Calculated properties

formula  case  theory  remark  passivation reaction energy referenced to H2 molecules, with the Fermi level at mid-gap of amorphous InGaZnO4 (negative = exothermic) [eV]
complex of one oxygen vacancy and 2 hydrogen atoms near the a-SiO2/a-InGaZnO4 interface  distance from interface 2 into the amorphous InGaZnO4: 0.7 Å  DFT (r2SCAN)  one site in one model; a lower structure may be missing; the passivant doesn't stay bonded at the defect; includes a wider rearrangement of the stack; an unsure charge correction; its depth differs with its charge; not checked against measurements  -3.02
complex of one oxygen vacancy and 2 hydrogen atoms near the a-Al2O3/a-InGaZnO4 interface  distance from interface 1 into the amorphous InGaZnO4: 0.2 Å  DFT (r2SCAN)  one site in one model; a lower structure may be missing; the passivant doesn't stay bonded at the defect; an unsure charge correction; its depth differs with its charge; not checked against measurements  -2.26